Ca2CoTeO6 (P2_1/c), no spin by N12 (remark: doubtful: it includes the strain energy of another functional's geometry) → energy relative to the ferromagnetically initialized state 219.9 meV per Co atom
Ba5Ga5Si (P-6m2) by PET-OMAD-S (machine-learned potential) → compression modulus 31 GPa
TiZr2S5Se (Cm) by TM → calculated lowest direct band-gap energy E_dir 0.742 eV
K2HgCl4 (C2/m) by SevenNet-0+D3(BJ) (machine-learned potential) (remark: doubtful: it relaxed to a cell whose proportions differ from the given one's by over 8%) → compression modulus 22 GPa
LaB4C4 (P-6m2), +2.4% biaxial strain in the (0001) plane by MS2 → density of states within about 0.2 eV of the Fermi energy 0.397 states/eV per atom, E_strain 21.49 meV atom⁻¹, average in-plane stress (tensile positive) 12.00 GPa
Pd2CuGa (P4/mmm), -0.8% biaxial strain in the (001) plane by r2SCAN → lowest optical-branch frequency at the BZ center (negative for an imaginary mode) 114.7 cm-1
CH3SnNO (Pnma) by PBEsol → calculated lowest direct band-gap energy E_dir 4.729 eV
Ti3Co3RuAl (C222_1) by PBEsol → total magnetic moment per atom 0.21 μB per atom